## HfZr2Zn3 (P4/mmm, No. 123), (110) slab, 11.6 Å thick film
mBEEF results
vacuum work function: 4.16 eV

## PrCrO4 (I41/amd), (100) surface, 7.2 Å film
DFT-PBEsol results
vacuum work function: 4.55 eV

## L12 VRh3, (311) slab, 6.8 Å thick film
DFT-PBEsol results
vacuum work function: 4.54 eV

## Y5Bi4Se (I4/m, No. 87), (100) slab, 19.4 Å thick film
r2SCAN+D3(BJ)-ATM+SOC results
vacuum work function: 3.48 eV

## Hf3Pd2In3 (P-62m, No. 189), (10-10) slab, 6.4 Å thick film
TASK results
vacuum work function: 3.82 eV

## LaBi3 (I4/mmm, No. 139), (100) slab, 9.4 Å thick film
DFT-PBEsol results
vacuum work function: 3.65 eV

## WCo2Al (P4/mmm, No. 123), (110) slab, 9.6 Å thick film
SOGGA results
vacuum work function: 4.71 eV

## Rh3Ga (Pm-3m, No. 221), (111) slab, 8.8 Å thick film
HSE12s results
vacuum work function: 4.94 eV

## AgGa3Al (P63mc), (10-10) surface, 10.2 Å film
WC results
vacuum work function: 4.07 eV

## MgNi2In (P6_3/mmc, No. 194), (10-10) slab, 7.4 Å thick film
DFT-HSE06 results
vacuum work function: 4.33 eV

## La4CoTe2 (I4/mmm, No. 139), (100) slab, 7.3 Å thick film
DFT-r2SCAN results
vacuum work function: 2.65 eV

## Sc6O5 (C2/m), (010) surface, 9.4 Å film
DFT-PBEsol results
vacuum work function: 2.86 eV

## Ba2LuWO6 (Fm-3m, No. 225), (110) slab, 11.7 Å thick film
DFT-r2SCAN results
vacuum work function: 3.47 eV

## Ti2VC3 (I4/mmm, No. 139), (100) slab, 7.5 Å thick film
DFT-PBEsol results
vacuum work function: 4.06 eV

## Ti2TaCu6 (P6/mmm, No. 191), (10-10) slab, 12.6 Å thick film
DFT (LDA) results
vacuum work function: 4.53 eV

## TaNb2W2Si10 (Fmmm, No. 69), (010) slab, 8.0 Å thick film
DFT-PBEsol results
vacuum work function: 4.33 eV

## V2MnPd6 (C2/m, No. 12), (001) slab, 7.7 Å thick film
DFT-PBEsol results
remark: doubtful
vacuum work function: 4.63 eV

## CaMg3 (P6_3/mmc, No. 194), (10-11) slab, 15.7 Å thick film
DFT-HSE06 results
vacuum work function: 3.48 eV

## BaGa3Al, (100) slab, ca. 11 Å thick, outermost aluminum exchanged for magnesium
DFT-r2SCAN results
vacuum work function: 3.29 eV

## TaMo2Si6 (C2/m), (100) surface, 11.8 Å film
vdW-DF3-opt1 results
vacuum work function: 4.99 eV

## Sc4AgCu2Ga (R-3m, No. 166), (10-10) slab, 4.0 Å thick film
DFT-PBEsol results
vacuum work function: 3.36 eV

## SrPdAuSi2 (I-4m2), (100) surface, 4.3 Å film
DFT-PBEsol results
remark: doubtful
vacuum work function: 3.75 eV

## BaPtAuBi2 (P2_1/m, No. 11), (010) slab, 9.8 Å thick film
DFT-PBEsol results
vacuum work function: 3.69 eV

## BaSrZnAl (R3m, No. 160), (11-20) slab, 8.9 Å thick film
DFT-HSE06 results
vacuum work function: 2.81 eV